Simulation summary

Fe1 Ge8 Sn23 Te32 in Cm by r2SCAN+rVV10 → G-modulus 22 GPa, elastic modulus (E) 56 GPa
As2 Ba1 O8 Zn2 in P2$_1$/c by r2SCAN+rVV10 → G-modulus 35 GPa, elastic modulus (E) 93 GPa
La2Zr3Ge4 in P21/c by DFT (r2SCAN) → G-modulus 58 GPa, elastic modulus (E) 146 GPa
Au1 Ca1 Rh1 in Imma by DFT (r2SCAN) → G-modulus 46 GPa, elastic modulus (E) 122 GPa
In1 Sb1 Te2 in R3m by r2SCAN+rVV10 → G-modulus 15 GPa, elastic modulus (E) 37 GPa
Ni2 Rh1 S4 in Imma by DFT (r2SCAN) → G-modulus 48 GPa, elastic modulus (E) 123 GPa
Pd3 Zr1 in Pm$\bar{3}$m by DFT (r2SCAN) → G-modulus 82 GPa, elastic modulus (E) 214 GPa
Er3 Ga8 Rh3 in Immm by DFT (r2SCAN) → G-modulus 54 GPa, elastic modulus (E) 139 GPa
Mo1 N1 Ta1 in P4/nmm by DFT (LDA) → G-modulus 191 GPa, elastic modulus (E) 483 GPa
Dy3 Ga1 O6 in Cmc2$_1$ by DFT (r2SCAN) → G-modulus 70 GPa, elastic modulus (E) 183 GPa
Gd3 Pt4 Zn4 in Immm by DFT (r2SCAN) → G-modulus 29 GPa, elastic modulus (E) 80 GPa
Mg2 S3 Zn1 in Cc by DFT (r2SCAN) → G-modulus 25 GPa, elastic modulus (E) 66 GPa
Ca3 Mn2 O7 in I4/mmm by DFT (r2SCAN) → G-modulus 104 GPa, elastic modulus (E) 261 GPa
Ga1 Nb1 Si1 in Cmcm by r2SCAN+rVV10 → G-modulus 116 GPa, elastic modulus (E) 281 GPa
N2 Sc1 Ti1 in R$\bar{3}$m by DFT-PBEsol → G-modulus 193 GPa, elastic modulus (E) 463 GPa
Cd1 Mg1 Se2 in Pmn2$_1$ by r2SCAN+rVV10 → G-modulus 16 GPa, elastic modulus (E) 43 GPa